LAK with a full core hole on r²SCAN geometries gives an O atom (neighbours Ga at 1.82 Å (which has 5 O), In at 2.15 Å (6 O), In at 2.30 Å (6 O), In at 2.53 Å (6 O)) in amorphous In-Ga-Zn oxide (In:Ga:Zn = 2:1:1) (defect-free, quenched sample 8, 1 eV broadening, energy scale calibrated to ZnO's measured peak) (remark: such values missed their lab check; a learned potential made the glass) an onset of the O K-edge absorption (where the cross-section reaches 0.25 Mb) of 531.88 eV, a centroid of the O K-edge absorption (over 528 to 548 eV) of 538.55 eV, a peak energy of the O K-edge absorption (1st of 3 peaks) of 533.5 eV, a peak energy of the O K-edge absorption (2nd of 3 peaks) of 538.5 eV and a peak energy of the O K-edge absorption (3rd of 3 peaks) of 545.6 eV.

HSE gives a vacancy–N defect pair ($\mathrm{V_{Si}}$–$\mathrm{N_{C}}$) in 4H-SiC (P6$_{3}$mc) (on the hexagonal site of C and the quasi-cubic site of Si, net spin 1 μB at charge -2 and 0 μB at charge -3) (remark: such energies were too low in their lab check) a vertical emission energy if radiative (electron capture at charge -2) of 0.05 eV, a vertical photoionization energy (electron release from charge -3) of 0.82 eV, a vertical emission energy if radiative (hole capture at charge -3) of 2.32 eV and a vertical photoionization energy (hole release from charge -2) of 3.09 eV.

PBEsol on HSE06 geometries predicts that a Si–Hf defect pair ($\mathrm{Si_{Al}}$–$\mathrm{Hf_{Al}}$) in theta-Al$_{2}$O$_{3}$ (C2/m) (charge +1, spin 1/2, on the Al site with 4 O at a mean 1.77 Å and the Al site with 6 O at a mean 1.93 Å, about Cs symmetry, nucleus: Al with 6 O at 1.84 to 2.01 Å, 4.38 Å from the atom with the most spin) (remark: this charge is never the stable one) has a net spin on the atom (in its Voronoi cell) of 0.009 electrons.

r²SCAN+rVV10 predicts that one NH3 molecule in amorphous SiO2 (at one cell's bottleneck, in a ring of 11 Si and 11 O atoms, centred 2.2 Å from the nearest atom of the undisturbed glass, closest contact H to O 2.10 Å, at the transition state) (remark: a learned potential made the glass; a lower path may be missing) has a Bader charge of the molecule of 0.02 e, a longest bond length in the molecule of 1.017 Å, a largest displacement of an atom of the glass of 0.33 Å and a strain energy of the glass of 0.38 eV.

r²SCAN gives an extra He atom in amorphous TaN (in one cell, at the highest saddle of the easiest endless path, with nearby atoms Ta 1.81, Ta 2.00, N 2.08 Å away) (remark: a learned potential made the glass) a Bader charge of He of -0.11 e, a rough partial volume of He of 7.8 Å³ and a largest displacement of a host atom (one of N) of 1.01 Å.

r²SCAN predicts that substitutional tungsten (W_Ga) with additional hydrogen near the a-HfO$_{2}$/a-InGaZnO$_{4}$ heterointerface (1.4 Å into the amorphous InGaZnO4 from interface 1) (remark: one site in one model; one charge is only metastable; includes a wider rearrangement of the stack; not checked against measurements) has a transition level above valence band of amorphous InGaZnO4 (+2/+1) of 3.24 eV.

r²SCAN+rVV10 gives V_O near the GeO$_{2}$/Ge(001) interface (2.1 Å into the amorphous GeO2 from interface 1, total charge 0, reaction: Ge-Ge + HF → Ge-F + H-Ge) (remark: one path at one site in one model; not checked against measurements) an energy of the transition state relative to the neutral site alone and HF in the gas of 1.58 eV and an energy of the final state relative to the neutral site alone and HF in the gas of -0.01 eV.

r²SCAN ΔSCF on r²SCAN+rVV10 geometries predicts that a Cl atom (bonded to Si, and to Mg of the surface; Cl-Si 2.11 Å, Cl-surface Mg 2.75 Å) of intact adsorbed SiHCl3 on bare MgO(100) (coverage 0.71 per nm²) (remark: not checked against measurements; a bond of the surface opens) has a core-level Cl 2p3/2 binding-energy shift (relative to Cl bonded to Si in gaseous SiHCl3) of -2.40 eV, an initial-state part of the Cl 2p3/2 shift (relative to Cl bonded to Si in gaseous SiHCl3) of -1.24 eV and a final-state (screening) part of the Cl 2p3/2 shift (relative to Cl bonded to Si in gaseous SiHCl3) of -1.16 eV.

harmonic transition-state theory on rev-vdW-DF2 gives the reaction Ir(C2H4)2(Cp)* → Ir(cyclo[CCHCHCHCH])(C2H4)2* + H* on Ir(111) precovered with 5.0 O per nm² (1.61 nm² cell) (remark: this method missed its lab check on clean surfaces' barriers; the barrier may be too low, as DFT didn't follow the whole path; no saddle, as the path falls straight to the products; may be too fast, as any rise to the separated fragments isn't counted) a log10 of the forward rate constant in s⁻¹ (200 °C) of 12.0, a log10 of the forward rate constant in s⁻¹ (300 °C) of 12.0 and a log10 of the forward rate constant in s⁻¹ (400 °C) of 12.1.

HSE06 ΔSCF predicts that an Al atom (bonded to 4 O at 1.73 to 1.85 Å; 2.5 Å from the defect's centre; 5.1 Å into the amorphous Al2O3 from the interface) at an O vacancy with added F (charge +1; 5.1 Å into the amorphous Al2O3 from the interface) in a stack of amorphous Al2O3 on amorphous In3GaZn2O8 (remark: atoms' shifts narrowly missed their lab check; one small model of the interface; the frozen core made Al's shifts 12% off in test molecules) has a core-level Al 2p binding-energy shift (relative to the same atom without the defect) of 0.69 eV.

ωB97M-V/SMD//B3LYP-D4 gives Si-C scission of SiF$_{3}$-CH$_{2}$F by undissociated HF in water, modelling a low-k film before or after plasma exposure (3 further explicit waters, etchant at 1 mol/L, associative path) (remark: this method missed its lab check) an electronic energy of the reactant complex relative to the separated reactants of -23.3 kJ/mol, an electronic energy of the first transition state relative to the separated reactants (Si-F forms, Si-O forms and H transfer) of 3.7 kJ/mol, an electronic energy of the intermediate relative to the separated reactants (adduct) of -47.5 kJ/mol, an electronic energy of the second transition state relative to the separated reactants (Si-C breaks and H transfer) of 57.4 kJ/mol and an electronic energy of the product complex relative to the separated reactants of -169.1 kJ/mol.

B3LYP-D4/C-PCM predicts that the intermediate in the aqueous cleavage of the Hf-N bond of HfF3-NHHf(OH)3 (a cluster model of the oxidised surface of a nitride of Hf) by HF with H3O⁺ (3 further explicit waters, etchant at 1 mol/L, its parts already together, a path on which the metal first binds the new group; at this point: with the bond whole and a new group other than water on the metal) has a Hf-N distance (bond to the leaving group) of 2.315 Å, a Hf-O distance (new bond) of 2.252 Å and an angle between the new bond and the bond to the leaving group of 89 degrees.

rev-vdW-DF2 gives the band of the rock of NH2 bonded to Si (3 modes per cell) at the reacting site before the step N-H* + HfCp(NMe2)3 → N-Hf(C5H5)(NMe2)2* + HNMe2 on β-Si3N4(0001) with 6.0 NH2 and 6.0 NH per nm² (1.5 nm² cell) (remark: not checked against measurements) an infrared intensity (per cell, field normal to the surface) of 3.6 km/mol.

HISS + one-dimensional multiphonon theory with HSE06 coupling gives an Ag-for-Ga substitution ($\mathrm{Ag_{Ga}}$) in CuAu-type In$_{0.5}$Ga$_{0.5}$As (net spin 1 μB at charge -1 and 0 μB at charge -2) (remark: from an extrapolated curve; other routes probably dominate; depends on where the coupling is taken; such values missed their lab check badly, and real capture can be far faster) a direct multiphonon capture cross-section at 300 K (hole capture at charge -2) of 1.2e-21 cm².

HSE predicts that B on Si's site next to N on O's site in HfSiO4 (I41/amd) (charge +3, spin 1/2, about C1 symmetry) has a net spin on all the B atoms of 0.00 electrons, a net spin on all the Hf atoms of 0.03 electrons, a net spin on all the N atoms of 0.71 electrons, a net spin on all the O atoms of 0.26 electrons and a net spin on all the Si atoms of 0.00 electrons.

r²SCAN-D4//ωB97X-D3(BJ) gives the gas-phase dissociative ionization e⁻ + La(NH2)(NEtMe)2 → La(NH2)(NEtMe) + NEtMe⁺ (rearranged) + 2 e⁻ (remark: not checked against measurements) a thermochemical threshold energy at 0 K of 8.57 eV.

r²SCAN with a full core hole predicts that an O atom (neighbours In at 2.10 Å (which has 6 O), In at 2.18 Å (6 O), In at 2.19 Å (5 O), In at 2.64 Å (6 O)) in amorphous In-Ga-Zn-O (In:Ga:Zn = 3:2:1) (defect-free, quenched sample 8, 1 eV broadening, energy scale calibrated to ZnO's measured peak) (remark: not checked against measurements; a learned potential made the glass) has a peak cross-section of the O K-edge absorption (1st of 2 peaks) of 1.09 Mb and a peak cross-section of the O K-edge absorption (2nd of 2 peaks) of 0.68 Mb.

PBEsol on HSE06 geometries gives a W-for-In substitution ($\mathrm{W_{In}}$) in InGaZnO$_{4}$ (indium gallium zinc oxide) (P2/m) (Ga and Zn ordered in rows, charge +1, spin 1, on the In site with 6 O at a mean 2.19 Å, about C2h symmetry, nucleus: In with 6 O at 2.14 to 2.24 Å, 3.33 Å from the atom with the most spin, mean of 4 alike) (remark: sensitive to the k-mesh; the isotropic part lacks core polarization) an isotropic ¹¹⁵In hyperfine coupling a of 405 MHz and an axial ¹¹⁵In hyperfine coupling b (A∥ = a + 2b) of 2.85 MHz.

transition-state theory on HSE06//r²SCAN+rVV10 with r²SCAN+rVV10's prefactor gives a single indium adatom supported on monolayer PtSe$_{2}$ in the 1T phase (remark: the same calculation in r2SCAN+rVV10 missed its lab check on barriers; may depend on the cell and k-mesh; only a scale, as the barrier is under 3 kT) a rate per path of hopping in the easiest direction (250 °C) of 1.1e+11 s⁻¹ and a rate per path of hopping in the easiest direction (400 °C) of 2e+11 s⁻¹.

G0W0@ωB97X-D3(BJ)//ωB97X-D3(BJ) predicts that gaseous Al(OMe)3 (name: trimethoxoaluminium) (remark: not checked against measurements) has a binding energy of occupied level 2 (counted from the highest, with levels of like energy grouped) of 11.3 eV, a binding energy of occupied level 3 (counted from the highest, with levels of like energy grouped) of 11.4 eV, a binding energy of occupied level 4 (counted from the highest, with levels of like energy grouped) of 15.0 eV, a binding energy of occupied level 5 (counted from the highest, with levels of like energy grouped) of 15.2 eV, a binding energy of occupied level 6 (counted from the highest, with levels of like energy grouped) of 15.5 eV and a binding energy of occupied level 7 (counted from the highest, with levels of like energy grouped) of 16.0 eV.

r²SCAN on HSE06 geometries gives Au on Al's site in wurtzite AlN (P63mc) (charge -1, spin 1/2, about C3v symmetry) a net spin on all the Al atoms of 0.03 electrons, a net spin on all the Au atoms of 0.38 electrons and a net spin on all the N atoms of 0.60 electrons.

GGA-PBEsol gives bcc Ta Σ9 (114)[1$\bar{1}$0] symmetric tilt grain boundary, N diffusion (remark: the same calculation in r2SCAN missed its lab check) a migration barrier of the interstitial N (along [1-10]) of 2.02 eV and a migration barrier of the interstitial N (along [22-1]) of 2.02 eV.

LAK on r²SCAN geometries gives an O atom (bonded to 3 In and 1 Ga; 3.29 Å from the defect) at an O vacancy (charge +2; the missing O was bonded to 2 In and 1 Zn; nearest metals In at 1.7 Å, In at 2.4 Å, Zn at 2.8 Å, Ga at 3.1 Å and Zn at 3.5 Å) in amorphous In-Ga-Zn oxide (In:Ga:Zn = 2:1:2) (remark: such values missed their lab check; a learned potential made the glass) a quadrupole coupling C_Q of ¹⁷O of 0.88 MHz.

PBEsol on HSE06 geometries predicts that S on Si's site next to interstitial H in diamond cubic Si (Fd-3m) (charge 0, spin 1/2, about C3v symmetry) (remark: the cell is far too small for this state) has a net spin on all the H atoms of 0.00 electrons, a net spin on all the S atoms of 0.04 electrons and a net spin on all the Si atoms of 0.96 electrons.

LAK ΔSCF on r²SCAN geometries gives a Zn atom (with a share of the trapped electrons; neighbours O at 1.94, 1.97 and 2.01 Å; nearest metal In at 2.88 Å; 4.53 Å from the defect) at interstitial H (charge -1; as a hydroxyl; nearest metals Zn at 2.5 Å, In at 2.7 Å, In at 2.9 Å, In at 2.9 Å and In at 3.1 Å) in non-crystalline In-Zn oxide of metal composition In:Zn = 5:1 (remark: not checked against measurements; a learned potential made the glass; it may ionize in a larger cell; metals trap two of the electrons, and in HSE06 such forms are almost never as stable as charge +1; includes a lasting rearrangement of the glass; without the cell's charged background, about 0.2 eV higher per unit of positive charge) a core-level Zn 2p binding-energy shift (relative to its element's mean in the defect-free film) of -0.29 eV.

GGA-PBEsol predicts that an individual Nb atom on an uncovered InP(110) substrate (remark: the same calculation in r2SCAN+rVV10 missed its lab check on metal adatoms; the adatom is only metastable, as it can enter the surface; the adatom is metastable, as it's lower once it enters or rearranges the surface; it lies within the top layers, so is no ordinary adatom) has an adsorption energy from the free atom (negative if bound) of -5.419 eV.

TASK predicts that interstitial O near the interface of orthorhombic Hf0.5Zr0.5O2(100) on amorphous SiO2 (0.4 Å into the orthorhombic Hf0.5Zr0.5O2 from interface 2, bonded to 1 Hf + 1 Si + 1 Zr at charge +2, bonded to 1 Hf + 1 Si + 1 Zr at charge -2) (remark: one site in one model; the defect moves or rebonds away from this site; the same calculation in HSE06 missed its lab check) has an effective correlation energy U (charge 0) of 1.61 eV and an effective correlation energy U (charge -1) of -1.77 eV.

RPBE ΔSCF on r²SCAN+rVV10 geometries gives a C atom (bonded to 3 H and In) of intact adsorbed InMe3 on clean cubic TaN(100) in a distorted geometry (coverage 0.65 per nm²) (remark: its lab check passed, but had no case like this; the thin slab distorts; the surface is metastable, as it has a lower form; the slab is probably too thin, so it may be 0.4 eV off; at best metastable, as a reacted form is lower) a core-level C 1s binding energy (from the Fermi level, calibrated to one measured line) of 284.40 eV.

r²SCAN with HSE06 band edges predicts that a Zn-for-Nb substitution ($\mathrm{Zn_{Nb}}$) in zeta-Nb$_{2}$O$_{5}$ (remark: the host's gap is unsure; the carriers probably lie mostly on the host's atoms) has a transition level above valence band (+3/+2) of 0.70 eV, a transition level below conduction band (+3/+2) of 3.36 eV, a transition level above valence band (+2/+1) of 0.97 eV, a transition level below conduction band (+2/+1) of 3.09 eV, a transition level above valence band (+1/-3) of 1.54 eV and a transition level below conduction band (+1/-3) of 2.52 eV.

r²SCAN molecular dynamics gives one impact of a neutral 35 eV Ar atom on GaN(0001) with θ(Cl) = 3/4 ML, 1 ML being one per top Ga (incident along the normal, on a line that passes 1.42 Å from Cl 1.8 Å above the top and 0.16 Å from Ga 0.1 Å below the top, slab at 0 K, depths below the host's highest atom, negative above it) (remark: one trajectory, not a mean) a depth of the projectile (at 34.6 fs) of -1.44 Å, a depth of the projectile (at 39.3 fs) of -1.13 Å, a depth of the projectile (at 58.1 fs) of -0.88 Å, a depth of the projectile (at 108.5 fs) of -2.59 Å, a depth of the projectile (at 147.5 fs) of -4.33 Å and a depth of the projectile (at 172.2 fs) of -5.53 Å.

rev-vdW-DF2//r²SCAN+rVV10 gives the etch step (*Ge)2GeBr2 + H2O(g) → (*Ge)GeBr2(OH) + *GeH (H2O breaking the Ge-Ge back bond; once the site has reacted with 1 Br2) on Ge(100)-(2×1), with one Br on each dimer atom (1.28 nm² cell) (remark: r2SCAN+rVV10 missed its lab check on barriers; a higher saddle may lie on the way; includes the strain of a crowded layer; one ligand starts as a bridge to another atom; other bonds change too; the saddle covers only a later part of the step; the saddle covers only part of the step) a reverse barrier of 0.64 eV.

GGA-PBEsol gives B migration in bulk Cu (remark: the same calculation in r2SCAN missed its lab check) a migration barrier of the interstitial B of 0.98 eV.